Computed values

rev-vdW-DF2 on r2SCAN+rVV10 geometries run on densified vitreous SiO₂, one NH3 molecule, passing through a ring of 10 Si and 10 O at one periodic cell's bottleneck, centred 1.52 Å from the nearest atom of the undisturbed structure, closest contact 1.79 Å between H of the gas and O of the glass (remark: not checked against measurements; the glass is a bond-switching model; one of the path's saddles is unconfirmed, so the barrier may be too low; a lower path may be missing) finished: E_TS − E_gas for permeation (TS: highest point of the easiest path through the glass, gas: free-gas reference state) = 1.04 eV, diffusion activation energy E_D (maximum along the most favourable pathway through the glass, measured from the most stable site) = 1.71 eV
PBE0-D3(BJ) on r2SCAN+rVV10 geometries run on porous low-k organosilicate glass (SiCOH) with two methyl groups per three Si atoms (simulated as Si₂₇C₁₈O₄₅H₅₄), one CO molecule (remark: not checked against measurements; the glass is a bond-switching model; in some cells what the saddle joins is unconfirmed, or a lower path may be missing, or the top is approximate, as no saddle converged, or the gas only turns or shifts at the saddle) finished: 5-cell median of the bottleneck energy on the easiest permeation path through the glass, relative to the permeant in vacuum = -0.15 eV, activation energy for diffusion, from the most stable site to the top of the easiest path through the glass (median of 5 cells) = 0.09 eV